Calculated properties

HSE06 gives C on O's site next to Lu on Hf's site in monoclinic HfO2 (P21/c) (charge 0, spin 1/2, on the O site with 3 Hf at a mean 2.08 Å, about C1 symmetry, nucleus: O with 3 Hf at 2.04 to 2.13 Å, 2.72 Å from the atom with the most spin) an isotropic ¹⁷O hyperfine coupling a of -9.21 MHz, an axial ¹⁷O hyperfine coupling b (A∥ = a + 2b) of -4.22 MHz, a net spin on the atom (in its Voronoi cell) of 0.032 electrons, a net s spin on the atom (in its PAW sphere) of 0.001 electrons and a net p spin on the atom (in its PAW sphere) of 0.019 electrons.